Simulation summary

| Formula | Symmetry | System | experimental value | Functional | Remark | Calculated E_gap [eV] |
|---|---|---|---|---|---|---|
| Be4CdTe5 | I-4m2 | +1.6% uniaxial strain along [001], other dimensions held | - | HSE06 | doubtful: the k-points may have missed a band edge, or a crossing of bands | 2.56 |
| MoS2SeTeZr | P1 | - | - | HSE03 | - | 0.00 |
| Nb3O8W | Pm-3m | +2.4% uniaxial strain along [111], other dimensions held | - | HSE06 | - | 0.00 |
| GeIn2N4Zn | I-42m | - | - | PBEsol | - | 0.41 |
| As2KTa | I-42d | +1.6% biaxial strain in the (001) plane, other dimensions held | - | HSE06 | - | 0.91 |
| Nb4GaSiN2 | P-6m2 | - | - | HSE06 | - | 0.00 |
| Lu3Zr | Pm-3m | - | - | rSCAN | - | 0.00 |
| AlAs4Ga3 | P-43m | on the lattice of Ga3AlP4 | Ga0.75Al0.25As (alloy, F-43m): band gap = 1.81 eV (film, 300 K, direct, reflectivity) | r2SCAN | - | 1.57 |